Simulation summary

InSc2Y3N6 (Cmmm), (010) facet, slab thickness = 14.2 Å by HSEsol => calculated bandgap energy 1.28 eV
VNiO4 (C2/c) by DFT (PBEsol) => maximum spin magnetic moment on a single atom 0.729 Bohr magnetons
HgCd4O5 (C2/m), (100) facet, slab thickness = 19.3 Å by optPBE-vdW => workfunction 5.01 eV
Sr2CuO2Cl2 (I4/mmm), S substituting for Cl, 1 in 10 by PBEsol+DMFT => largest local d moment surviving at long times in the paramagnet 0.672 Bohr magnetons, maximum equal-time d-shell moment 0.944 Bohr magnetons
TaNb2MoS8 (Cm), neutral Ta-on-Nb antisite (site 1 of 2), 24-atom cell, from the pure elements by HSE06+D3(BJ) (remark: doubtful: it includes the strain energy of another functional's geometry) => defect formation enthalpy ΔH_f -0.09 eV
Sn4Pd3IrCa2 (P-4m2) by r2SCAN meta-GGA => average DOS within approximately ±0.4 eV of the Fermi level 0.432 states/eV per atom
MoSc2Si2 (P4/mbm), (100) facet, slab thickness = 10.0 Å by r2SCAN meta-GGA => surface energy σ 2.33 J m⁻²
HfScMg, (100) surface slab, approx. thickness 8 Å, Zn instead of the outermost Mg by HSE12+SOC => workfunction 3.49 eV
Pt2Si3 (P6_3/mmc), platinum-site germanium, 1 out of 12 by r2SCAN meta-GGA => cell length a 3.943 angstrom, lattice parameter c 11.97 angstrom, average distance from the dopant site to its 8 nearest neighbors 2.671 angstrom, volumetric strain based on volume per atom 1.360 %
VBa2N3 (Cmcm), neutral vanadium monovacancy, periodic cell with 36 atoms by r2SCAN meta-GGA => average outward movement of the atoms coordinating the defect site 0.342 angstrom, largest displacement magnitude among host-lattice atoms 0.523 angstrom
MoNbS2Se2, sulfur-site tellurium (next to 1 Mo and 2 Nb) in a sheet, 1 out of 12 by DFT (PBEsol) => average DOS within approximately ±0.4 eV of the Fermi level 0.585 states/eV per atom
NiIrO4, (001) surface slab, ca. 10 Å thick, in the ordered crystal's own setting, outermost O sites occupied by N by r2SCAN meta-GGA (remark: doubtful) => workfunction 5.89 eV
Cu3Co3Te8 (R-3m) by r2SCAN meta-GGA => average DOS within approximately ±0.4 eV of the Fermi level 0.447 states/eV per atom
Th3Pt4 (R-3), Ir substituting for Pt (site 3 of 3), 12.5% Ir by SCAN => average DOS within approximately ±0.4 eV of the Fermi level 0.614 states/eV per atom
Au3ScO6 (P-1), gold-site platinum (site 1 of 3), 1 out of 9 by rVV10 => calculated max. energy gap near E_F 0.491 eV, calculated highest occupied to lowest unoccupied eigenvalue gap 0.036 eV
In2Sb4Se4Te5, 2D form by WC (remark: doubtful) => ionisation energy 5.13 eV
CrNb (Pm-3m), neutral antisite chromium on the niobium sublattice, 32-atom host supercell, Cr-rich regime by r2SCAN-L (remark: doubtful: it includes the strain energy of another functional's geometry) => defect formation enthalpy ΔH_f 0.67 eV
Ag3NiHf2 (P4mm), (110) facet, slab thickness = 4.8 Å by r2SCAN meta-GGA (remark: doubtful: a missing or small moment may come from starting with too little spin, or none) => magnetization M 0.00 μB per atom
La8CuSn2 (P-1), (010) surface, 12.9 Å film by r2SCAN meta-GGA => average DOS within approximately ±0.2 eV of the Fermi level 0.880 states/eV per atom
Zr2Si2TeSe (P4mm) by r2SCAN meta-GGA => cell length a 3.627 angstrom, lattice parameter c 9.627 angstrom, mass density 5.837 g/cm^3, avg. NN distance r_NN 2.734 angstrom, average bond length from Se to its 4 closest atoms 2.774 angstrom
Zr2N (P-3m1), (10-10) facet, slab thickness = 8.5 Å by v2-sregTM => average DOS within approximately ±0.2 eV of the Fermi level 1.239 states/eV per atom
MoReS2Te2 (Imm2), neutral S-on-Re antisite, 24-atom cell, from the pure elements by r2SCAN meta-GGA => defect formation enthalpy ΔH_f 2.96 eV
Au8Ag3 (C2/m) by DFT (PBEsol) => Debye temperature Θ_D from the average sound velocity 174.8 K
Tl2CSe3 (C2/c) by revPBE0 => calculated bandgap energy 2.70 eV